Computed values

Calculations on PbSn4Te5 [I4/mmm] (ε = +3% along [100], all other strain components zero) with PET-MAD-S 1.6 (machine-learned potential) yield an energy relative to the unstrained cell of 5.547 meV/atom and a uniaxial stress, positive in tension of 1.787 GPa.

With EAM (force field), we obtain for WMo3 [Cmmm] (ε = -4.5% along [010], all other strain components zero) an energy relative to the unstrained cell of 48.60 meV/atom and a uniaxial stress, positive in tension of -22.83 GPa.